Computed values

diffusion Monte Carlo on cohesion (with LDA's fixed nodes) gives anatase-type ZrO2 (I41/amd) a diffusion Monte Carlo cohesive energy of 7.58 eV atom⁻¹. In the lab, ZrO2 (monoclinic, P21/c) shows a cohesive energy of 7.562 eV per atom (0 K). diffusion Monte Carlo on cohesion (with LDA's fixed nodes) gives B4As3S4 (P-3) a diffusion Monte Carlo cohesive energy of 4.38 eV atom⁻¹. diffusion Monte Carlo on cohesion (with LDA's fixed nodes) gives B2SO6 (Ibam) a diffusion Monte Carlo cohesive energy of 5.47 eV atom⁻¹. diffusion Monte Carlo on cohesion (with LDA's fixed nodes) gives NaGeB3 (R-3m) a diffusion Monte Carlo cohesive energy of 4.66 eV atom⁻¹.